Computed values

single Cu adatom at a close-packed step on Cu(100) with Bi in every other edge site by r2SCAN+rVV10 (remark: the adatom is metastable, as it's lower once it enters or rearranges the surface; the added element's arrangement is assumed) -> distance to the nearest Cu atom (at the step's foot) 2.38 Å, Bader charge (at the step's foot) 0.01 e, magnitude of its Hirshfeld spin moment (at the step's foot) 0.00 μB